Computed values

Pt<sub>5</sub>Ag (space group No. 123), (110) surface, d<sub>slab</sub> = 5.9 Å
functional: MS-PBEl
calculated E<sub>gap</sub>: 0.0 eV

MgZnSe2 (space group I-42d)
functional: r2SCAN meta-GGA
calculated minimum direct band gap: 2.592 eV

Ni<sub>8</sub>CuSn<sub>2</sub>Sb (space group No. 8), Sb<sub>Cu</sub><sup>×</sup>, relative to the pure elements, supercell of 48 atoms
functional: r2SCAN meta-GGA
formation enthalpy: 1.5 eV

TiSnS4 (space group P21/c)
functional: DFT (PBEsol)
minimum optical phonon frequency ω<sub>min</sub> at the Γ point (imaginary modes negative): 61.27 1/cm

MgAu2F8 (space group P21/c), Br substituting for F (site 1 of 4), 1 in 32
functional: DFT (PBEsol)
substitution energy E<sub>sub</sub>: 1.8 eV

ordered CrGaSe<sub>1.5</sub>S<sub>1.5</sub> (space group No. 8)
functional: DFT (PBEsol)
largest local magnetic moment (spin contribution): 2.756 μB

ZrMo<sub>4</sub>, (100) thin film, parent-cubic {210} orientation, thickness of about 7 Å, with replacement of the outermost molybdenum by chromium
functional: DFT (PBEsol)
average distance from each atom to its closest neighbor: 2.554 angstrom
geometric thickness (center to center of the outermost atoms): 5.317 angstrom
distance from a substituent to the closest unsubstituted atom of the slab: 2.420 angstrom

Ba<sub>3</sub>SrCa<sub>2</sub> (space group No. 123)
functional: HSE06 hybrid DFT
average DOS within approximately ±0.2 eV of the Fermi level: 1.194 states/eV per atom